| formula | system | method | remark | surface excess energy per unit area relative to the parent crystal and gaseous HCl at 0 K, averaged over both sides [J m-2] | total energy referenced to the bulk monoclinic (P21/c) crystal and isolated HCl molecules at T = 0 K [meV per cation] |
|---|---|---|---|---|---|
| a free-standing (011) film of 8 cation layers cut from polar orthorhombic (Pca21) ZrO2 | polar axis c, with 3 HCl taken up on each face per 38 Å² cell | r2SCAN on r2SCAN+rVV10 geometries | not checked against measurements; includes the effect of the field from its faces' net charge; it may have no barrier to the lower form; only metastable | -0.093 | 22.6 |